[r²SCAN ΔSCF on r²SCAN+rVV10 geometries] pristine monoclinic HfO2(-111), O atom (in C2F3O2; bonded to C, and to Hf of the surface; one of 2 alike) of reacted CF3COOH (split into C2F3O2 (on Hf) and H (on O)), surface coverage 0.76 nm⁻² (remark: its lab check passed, but had no case like this; other products may be lower): core-level O 1s binding energy (from the vacuum level of the adsorbate-free surface, calibrated to one measured line) = 537.71 eV, core-level O 1s binding-energy shift (relative to the substrate's own line) = 2.23 eV, initial-state part of the O 1s shift (relative to the substrate's own line) = 1.06 eV, final-state (screening) part of the O 1s shift (relative to the substrate's own line) = 1.17 eV
[HSE06 ΔSCF on r²SCAN+rVV10 geometries] OH-terminated α-cristobalite SiO2(101) bearing 4.9 single Si–OH groups per square nanometer, surface O atom (bonded to Si, and to Cu of the adsorbate; 0.2 Å below the adsorbate-free surface's top heavy atom) beside the adsorbed product of the step O-H* + Cu(hfac)2 → O-Cu(hfac)* + Hhfac, surface coverage 0.61 nm⁻² (remark: its lab check passed, but had no case like this; the product may have lower forms): core-level O 1s binding energy (from the vacuum level of the adsorbate-free surface, calibrated to one measured line) = 536.42 eV, core-level O 1s binding-energy shift (relative to the substrate's own line) = -1.53 eV
[PBEsol ΔSCF on r²SCAN+rVV10 geometries] hydroxylated α-Al2O3(0001), with 15.3 bridging OH per nm², surface O atom (bonded to H and 2 Al, and to Zr of the adsorbate; donating an H bond to O; 0.1 Å above the adsorbate-free surface's top heavy atom) beside the adsorbed product of the step O-H* + Zr(NEtMe)4 → O-Zr(NEtMe)3* + HNEtMe, coverage 0.73 per nm² (remark: its lab check passed, but had no case like this; the product may have lower forms): core-level O 1s binding energy (from the vacuum level of the adsorbate-free surface, calibrated to one measured line) = 535.87 eV, core-level O 1s binding-energy shift (relative to the substrate's own line) = 1.53 eV
[PBEsol ΔSCF on r²SCAN+rVV10 geometries] surface-hydroxylated m-ZrO2(-111) (4.5 OH_br/nm²), surface O atom (bonded to 3 Zr, and to Hf of the adsorbate; 0.8 Å below the adsorbate-free surface's top heavy atom) beside intact adsorbed Hf(NMe2)4, surface coverage 0.75 nm⁻² (remark: its lab check passed, but had no case like this; a bond of the surface opens): core-level O 1s binding energy (from the vacuum level of the adsorbate-free surface, calibrated to one measured line) = 534.78 eV, core-level O 1s binding-energy shift (relative to the substrate's own line) = -0.05 eV
[HSE06 ΔSCF on r²SCAN+rVV10 geometries] hydroxyl-covered anatase TiO2(001) with a terminal OH density of 4.7 × 10¹⁴ cm⁻², surface O atom (bonded to 2 Ti, and to Mo of the adsorbate; 0.9 Å below the adsorbate-free surface's top heavy atom) beside intact adsorbed MoO2Cl2, surface coverage 0.78 nm⁻² (remark: its lab check passed, but had no case like this; the real surface's full reconstruction is left out): core-level O 1s binding energy (from the vacuum level of the adsorbate-free surface, calibrated to one measured line) = 536.59 eV, core-level O 1s binding-energy shift (relative to the substrate's own line) = 0.83 eV
[HSE06 ΔSCF on r²SCAN+rVV10 geometries] hydroxylated wz-ZnO(0001) (5.6 μ-OH nm⁻²), surface O atom (bonded to H and 2 Zn; 0.1 Å above the adsorbate-free surface's top heavy atom; one of 2 alike) beside the adsorbed product of the step O-H* + Sn(tBu)(NMe2)3 → O-Sn(tBu)(NMe2)2* + HNMe2, surface coverage 0.92 nm⁻² (remark: its lab check passed, but had no case like this; the slab has an unscreened polarization field; the slab's own field lowers the top's lines by roughly 0.2 eV against the substrate's; the product may have lower forms): core-level O 1s binding energy (from the vacuum level of the adsorbate-free surface, calibrated to one measured line) = 533.90 eV, core-level O 1s binding-energy shift (relative to the substrate's own line) = 0.79 eV
[PBEsol ΔSCF on r²SCAN+rVV10 geometries] Si(100)-(2×1), with one NH2 and one H on each dimer, and every NH2 on the same side of the row, O atom (in O2Ru; bonded to Ru, and to Si of the surface) of reacted RuO4 (split into ORu (on Si) and 3 × O (on Si)), coverage 0.85 per nm² (remark: its lab check passed, but had no case like this; other products may be lower): core-level O 1s binding energy (from the vacuum level of the adsorbate-free surface, calibrated to one measured line) = 533.81 eV